Formula; Symmetry; System; Method; Remark; Result; experiment
Sn2Ge4Si3C3; Cm, No. 8; -; hybrid DFT (HSE06); -; formation energy 0.63 eV/atom; -
Bi4Se2S; R-3m, No. 166; under an applied pressure of 1.5 GPa; r2SCAN+D3(BJ); -; change in volume -3.834 %; -
CsNaTe; P-6m2; -; DD-PBE0; -; calculated smallest direct gap 2.993 eV; -
Zr6PdSb; Pm-3, No. 200; -; DFT (LDA); -; calculated band gap 0.00 eV; -
Ba2AuP; R-3m, No. 166; -; DFT (PBEsol); doubtful; static dielectric constant 20.1; -
TaZrN; P4/nmm; -; DFT (LDA); -; density of states within about 0.2 eV of the Fermi level 0.705 states/eV per atom; -
Na3In2GaO6; P-31m, No. 162; -1% uniaxial strain parallel to [0001]; GW (G0W0@r2SCAN); -; calculated smallest direct gap 4.268 eV; -
SrTiO3; P21/m; +1.5% uniaxial strain along [001]; r2SCAN+D3(BJ)-ATM; -; "mean electronic relative permittivity 3.338; long-wavelength refractive index (mean over directions) 1.827"; "unstrained SrTiO3 (cubic, Pm-3m): refractive index = 2.38 (at 656.3 nm); unstrained SrTiO3 (perovskite, Pm-3m): electronic permittivity = 5.2"
NiCoO2; R-3m, No. 166; ε_biax = +1.2% in the (0001) plane; optB88-vdW; -; "density of states within about 0.2 eV of the Fermi level 0.403 states/eV per atom; mean Fermi velocity 2.376 10⁵ m/s; energy relative to the unstrained cell 2.487 meV/atom; mean in-plane stress, positive in tension 3.627 GPa"; -
TiNbAlC; P63mc; -; SCAN+rVV10; -; volume 14.0 Å³/atom; -
Zr3S4Te2; P3m1, No. 156; (0001) plane strained biaxially by -3%, remaining dimensions unchanged; HSE12s; -; density of states within about 0.2 eV of the Fermi level 0.217 states/eV per atom; -
BeAg2GeS4; I-4, No. 82; sheared by +3.38% between the [110] and [001] axes; r2SCAN0+SOC; -; calculated band gap 3.61 eV; -
Na2PdPtP2S8; Fmmm, No. 69; -; optB88-vdW; -; electron effective mass 0.51 m_e; -
wurtzite ZnS; -; uniaxial [11-20] strain of +2.4%, laterally clamped; MS-PBEl; -; "energy relative to the unstrained cell 5.592 meV/atom; uniaxial stress, positive in tension 2.267 GPa"; -
SnCd3Se2Te2; R3m, No. 160; -; DFT (r2SCAN); doubtful: it includes the strain energy of another functional's geometry; formation energy -0.47 eV/atom; -
TaVW4Mo2; P-4m2; -; DFT (PBEsol); -; "resistivity from phonons at 300 K (in the basal plane) 4.702 μΩ cm; resistivity from phonons at 300 K (along c) 4.560 μΩ cm; electron-phonon coupling constant λ 0.216; electrons' mean free path at 300 K 19.89 nm"; -
RbAlC2O6; R-3, No. 148; -; r2SCAN+D3(BJ); -; formation energy -2.12 eV/atom; -
Hf2B3C; Imm2, No. 44; -; hybrid DFT (HSE06); -; formation energy -0.67 eV/atom; -
ZnNi2Sb; Fm-3m, No. 225; in the MgNi2Sb lattice; MS2; -; "density of states within about 0.2 eV of the Fermi level 0.366 states/eV per atom; mean Fermi velocity 6.731 10⁵ m/s; largest spin moment on one atom 0.000 μB"; -
CaLaIn4; Imm2, No. 44; -2% uniaxial strain parallel to [100]; DFT (r2SCAN); -; "lattice constant a 4.718 Å; lattice constant b 7.684 Å; lattice constant c 9.181 Å; density 6.369 g/cm³; mean distance to the nearest neighbour 3.067 Å; shortest distance from Ca to its first shell of neighbours 3.405 Å"; -
YInTe2; Amm2, No. 38; -; PET-MAD-S 1.6 (machine-learned potential); without LO-TO splitting; highest zone-center phonon 168 cm-1; -
MnCdZnO3; P-3m1; -; vdW-DF2; not the ground state; "density of states within about 0.4 eV of the Fermi level 0.269 states/eV per atom; spin polarisation near the Fermi level 88.81 %; largest spin moment on one atom 4.386 μB"; -
TiFe2Co2Au; Imm2, No. 44; -; EAM (force field); -; volume 13.2 Å³/atom; -
KClF2; R-3m, No. 166; -; DD-RSH-CAM; -; calculated band gap 9.16 eV; -